Simulation summary

| Crystal | Symmetry | System | Theory | Remark | Result |
|---|---|---|---|---|---|
| hexagonal molybdenum monophosphide(11-20) surface | - | 8.1 Å film | LDA | - | density of electronic states g(E) within roughly 0.2 eV on either side of the Fermi level 0.960 states/eV per atom |
| tin antimonide(1 0 0) surface | Pmna | 9.0 Å film | PBEsol | doubtful | density of electronic states g(E) within roughly 0.2 eV on either side of the Fermi level 0.466 states/eV per atom |
| MnAu2Al | Fm-3m | (110) surface, 9.0 Å film | PW91 | - | density of electronic states g(E) within roughly 0.2 eV on either side of the Fermi level 0.450 states/eV per atom; spin polarization near the Fermi level -29.37 %; maximum site-projected spin moment 4.382 μ_B |
| Hf1 N3 Zr2(0 0 1) surface | I4/mmm | 13.7 Å film | LDA | - | density of electronic states g(E) within roughly 0.2 eV on either side of the Fermi level 0.326 states/eV per atom |
| Ni | Fm-3m | (001) surface, 5.2 Å film | PW91 | - | density of electronic states g(E) within roughly 0.2 eV on either side of the Fermi level 1.585 states/eV per atom; spin polarization near the Fermi level -76.96 %; maximum site-projected spin moment 0.764 μ_B |
| rock-salt TiN | Fm-3m | (001) surface, 8.4 Å film | PBEsol | - | density of electronic states g(E) within roughly 0.2 eV on either side of the Fermi level 0.523 states/eV per atom |
| tungsten monophosphide | P-6m2 | - | PBE | - | density of electronic states g(E) within roughly 0.2 eV on either side of the Fermi level 0.372 states/eV per atom; average Fermi velocity 6.961 10⁵ m/s |
| Mo1 N1 Ta1(1 0 0) surface | P4/nmm | 6.2 Å film | PBE | - | density of electronic states g(E) within roughly 0.2 eV on either side of the Fermi level 0.716 states/eV per atom |
| Co1 Ni1 Si1(1 0 0) surface | Pnma | 4.9 Å film | PBEsol | - | density of electronic states g(E) within roughly 0.2 eV on either side of the Fermi level 1.139 states/eV per atom |
| NiCu6 | C2/m | (100) surface, 4.2 Å film | PBE | doubtful: the k-mesh, or the interpolation on it, may be too coarse | density of electronic states g(E) within roughly 0.2 eV on either side of the Fermi level 0.499 states/eV per atom |
| platinum dibismuthide(1 0 0) surface | I4/mmm | 6.8 Å film | PBEsol | - | density of electronic states g(E) within roughly 0.2 eV on either side of the Fermi level 0.580 states/eV per atom |
| Se2 Te2 V1 Zr1 | Pm | 2D sheet, 2 layers | r2SCAN | - | density of electronic states g(E) within roughly 0.2 eV on either side of the Fermi level 0.340 states/eV per atom; spin polarization near the Fermi level 49.37 %; maximum site-projected spin moment 1.682 μ_B |